{"compound": "[Au(S2O3)2]3− in water", "system": "linear, singlet, ligand bound by 2 S; ligand, in any protonation state: thiosulfate", "method": "ωB97M-V/SMD//B3LYP-D4 with 12 explicit outer waters", "combined IAO charge of all outer-sphere H2O molecules [e]": -0.62}
{"compound": "S-substituted wurtzite ZnO(10-10) (0.7 O per nm² replaced, starting from the bare surface)", "system": "reaction O(surface) + H2S(g) → S(surface) + H2O(g), cell area 1.34 nm²", "method": "rev-vdW-DF2//r2SCAN+rVV10", "remark": "not checked against measurements", "mean differential reaction energy over the range from zero to this coverage [eV]": -1.15}
{"compound": "HCOOH* → COOH* + H* on Ru(0001) precovered with 11.8 O/nm²", "system": "A = 1.02 nm²", "method": "RPBE//rev-vdW-DF2", "remark": "not checked against measurements", "energy of reaction with all species adsorbed separately [eV]": 0.61}
{"compound": "amorphous SiO2 with 4.1 OH per nm²", "system": "reaction O-H* + Ru(EtCp)2 → O-Ru(EtCp)* + EtCpH (Ru(EtCp)2 = bis(ethylcyclopentadienyl)ruthenium) at a full inhibitor layer of 1,3-diisopropylimidazol-2-ylidene (bound by IiPr + H* → C9H17N2*; 0.7 per nm²), 1.45 nm² cell", "method": "r2SCAN+rVV10", "remark": "one patch of a glass that a learned potential made; the slab has a lower form", "Bader charge on the reacting O atom in the transition state [e]": -1.46, "Bader charge on the reacting H atom in the transition state [e]": 0.44, "Bader charge on the reacting Ru atom in the transition state [e]": 0.79, "Bader charge on the reacting C atom in the transition state [e]": -0.20}
{"compound": "CH3C(CH2)N on Co(0001)", "method": "rev-vdW-DF2", "remark": "this method missed its lab check", "formation energy relative to CH4(g), NH3(g) and H2(g) [eV]": 2.17}
{"compound": "surface decomposition of SiBrI* to SiBr* + I* on the Si termination of NbSi2(10-12)", "method": "rev-vdW-DF2", "remark": "the saddle has no imaginary mode on a rigid slab; the surface itself rearranges", "length of the breaking Si-I bond in the transition state [Å]": 3.05, "net QTAIM charge on the adsorbate in the transition state [e]": -0.42, "ZPE correction to the forward barrier [eV]": 0.00}
{"compound": "amorphous InGaZnO4 (a-InGaZnO4)", "system": "O atom (neighbours Ga at 1.98 Å (which has 5 O), In at 2.08 Å (4 O), In at 2.16 Å (6 O), In at 2.32 Å (7 O); 4.0 Å from the defect) at an O vacancy (charge +2; the missing O was bonded to 1 In, 2 Ga and 1 Zn; nearest metals Ga at 2.2 Å, Ga at 2.2 Å, In at 2.3 Å, Zn at 2.7 Å and In at 3.3 Å)", "method": "LAK ΔSCF on r2SCAN geometries", "remark": "not checked against measurements; a learned potential made the glass; without the cell's charged background, about 0.2 eV higher per unit of positive charge", "O 1s BE shift vs. mean O BE of the defect-free film [eV]": -0.22}
{"compound": "(Ca, Zr)-codoped w-AlN with Ca on 8.33% and Zr on 8.33% of cation sites", "system": "(0001) epitaxial film, -3% biaxial strain, alloy modeled by one Al40Ca4Zr4N48 SQS", "method": "r²SCAN", "remark": "the same calculation in r2SCAN+rVV10 missed its lab check", "electromechanical coupling coefficient k_t² [%]": 2.9}
{"compound": "Si", "system": "point defect W_{Si}, charge 0, spin 1, about Td symmetry, nucleus: Si with 3 Si at 2.36 Å and 1 W at 2.45 Å, 2.45 Å from the atom with the most spin, mean of 4 alike", "method": "PBEsol on HSE06 geometries", "local spin population from Voronoi analysis [electrons]": 0.043}
{"compound": "sinoite (Si2N2O)", "system": "point defect Ti_{Si}, charge -2, spin 1, about C1 symmetry, nucleus: Si with 1 O at 1.64 Å and 3 N at 1.64 to 1.75 Å, 3.01 Å from the atom with the most spin", "method": "HSE", "remark": "this charge is never the stable one; the ground state is unsure", "local spin population from Voronoi analysis [electrons]": 0.012, "N_s↑ − N_s↓ in the atom's PAW sphere [electrons]": 0.003, "p-orbital spin population in the atom's PAW sphere [electrons]": 0.002, "integrated d spin density inside the atomic PAW sphere [electrons]": 0.003}
{"compound": "Pt2Si (platinum silicide)", "space_group": "I4/mmm", "system": "Pt–vacancy pair on the Si sublattice", "method": "r2SCAN + transition-state theory with r2SCAN vibrations", "remark": "this method missed its lab check on diffusion in compounds; a lower path may exist", "log10 D_defect (cm²/s) at 300 °C, in-plane (⊥ c)": -22.6}
{"compound": "adsorbed layer of chlorine atoms on the N termination of epsilon-TaN(10-11)", "system": "A = 1.12 nm²", "method": "RPBE//rev-vdW-DF2", "remark": "not checked against measurements; the surface itself rearranges", "E_f per adsorbate at 10.7 nm⁻² (average, referenced to Cl2(g)) [eV]": -1.56, "E_f per adsorbate at 12.5 nm⁻² (average, referenced to Cl2(g)) [eV]": -1.20}